First-principles data

Compound, Symmetry, System, Theory, Remark, Surface energy [J/m2]
Ni15ZnGe4, No. 123, (103) facet, r2SCAN, -, 2.32
MgAg7Zn4, P-1, (001) surface, r2SCAN, -, 0.95
AcN, P63mc, (0001) surface, r2SCAN+rVV10, may be polar, 0.92
Lu16O16TeSe7, No. 12, (12-1) facet, r2SCAN, -, 0.70